First-principles data

* larnite (Ca$_{2}$SiO$_{4}$), (001) slab: DFT-r2SCAN surface energy per unit area 1.0 J/m2